First-principles data

Within r²SCAN+rVV10, the band of the Si-O stretch of OH bonded to Si (mixed with the bend of OH bonded to Si; motion of the slab's own bonds; 5 modes per cell) at the reacting site before the step O-SiMe3* + AlMe3 → O-AlMe2* + SiMe4 (earlier: SiMe3(NMe2) binds at O-H and loses NMe2 as HNMe2) on α-cristobalite SiO2(101) with 4.9 single silanols per nm² (1.6 nm² cell) is found to have a mean bond length ⟨r⟩ of the stretching bonds of 1.629 Å, an interatomic force constant along the bond axis, from the Cartesian Hessian of 26.4 eV/Å² and a band composition (share of the assigned motion) of 52 %.

The band of the Ge-O stretch of OH bonded to Ge (one mode per cell) at the reacting site after the step H2O(g) → OH* + H* (at neighbouring atoms of two dimers in one row (bare Ge and bare Ge)) on clean Si(001)-2×1 (2.4 nm² cell) was studied in GGA-PBEsol (remark: the product may have lower forms), where its mean bond length ⟨r⟩ of the stretching bonds equals 1.809 Å.

Within GGA-PBEsol, the band of the symmetric Al-O stretch of OH bonded to two Al and Ru (mixed with the Al-O stretch of O bonded to two Al and Ru; one mode per cell) at the reacting site after the step O-H* + RuCp2 → O-Ru(C5H5)* + CpH on surface-hydroxylated α-Al₂O₃(0001) with bridge-bonded OH at an areal density of 15.3 nm⁻² (1.4 nm² cell) (remark: the product may have lower forms) is found to have a mean bond length ⟨r⟩ of the stretching bonds of 1.866 Å.

Within GGA-PBEsol, the band of the antisymmetric Si-N stretch of NH bonded to two Si (one mode per cell) at the reacting site after the step N-H* + SiPh(OMe)3 → N-SiPh(OMe)2* + MeOH on NH₂/NH-terminated β-Si₃N₄(0001) (6.0 NH₂ nm⁻², 6.0 NH nm⁻²) (1.5 nm² cell) (remark: the product may have lower forms) is found to have a mean bond length ⟨r⟩ of the stretching bonds of 1.719 Å.